* monoclinic zirconium(IV) oxide, (Cl_O + La_Zr) complex, charge +1, spin 1/2, on the O site with 3 Zr at a mean 2.09 Å, about C1 symmetry, nucleus: Zr with 7 O at 2.06 to 2.26 Å, 2.26 Å from the atom with the most spin: HSE06 (remark: this charge is never the stable one; the isotropic part is numerically unsure by about 3 MHz; the isotropic part lacks core polarization) isotropic ⁹¹Zr hyperfine coupling a 6.99 MHz
* HfZrO4 (hafnium zirconate) (#7), (Sr_Hf + Ta_Hf) complex, polar orthorhombic phase, Hf and Zr in alternate (001) planes, charge -2, spin 1/2, about C1 symmetry, nucleus: Zr with 7 O at 2.07 to 2.23 Å, 3.44 Å from the atom with the most spin: DD-PBE0 on HSE06 geometries (remark: hardly checked against measurements for such a metal; the isotropic part is numerically unsure by about 3 MHz; the isotropic part lacks core polarization) isotropic ⁹¹Zr hyperfine coupling a -10.7 MHz